| formula | system | theory | remark | result |
|---|---|---|---|---|
| wurtzite-structure GaN with 8.33% of its cation sites occupied by B | (0001)-oriented film at +2% biaxial strain, single Ga44B4N48 special quasirandom structure | DFT (LDA) | not checked against measurements | thickness-extensional coupling factor squared, k_t² 2.4 % |
| the gas-phase reaction [Y(OSiMe3)3]2 → 2 Y(OSiMe3)3 | - | a collision-limit estimate on ωB97M(2)//PBE0-D3(BJ) | not checked against measurements | common logarithm of an upper bound on the high-pressure-limit rate constant in s⁻¹ at 200 °C -7.6; common logarithm of an upper bound on the high-pressure-limit rate constant in s⁻¹ at 300 °C -1.6; common logarithm of an upper bound on the high-pressure-limit rate constant in s⁻¹ at 400 °C 2.6 |
| amorphous mixed oxide of indium, gallium and zinc in the atomic proportions 2:1:1 | O atom (bonded to 3 In and 1 Zn at 1.89 to 2.19 Å), defect-free quenched configuration #7 | DFT-r2SCAN | such values missed their lab check; a learned potential made the glass | nuclear quadrupole coupling constant C_Q of ¹⁷O 1.55 MHz; asymmetry parameter of the nuclear quadrupole interaction 0.41 |
| Cu⁺ + PH3 + 2e⁻ product channel in the electron ionization of gas-phase Cu(PH3) | - | PBE0-D3(BJ)//ωB97X-D3(BJ) | not checked against measurements | thermochemical onset at 0 K 8.48 eV |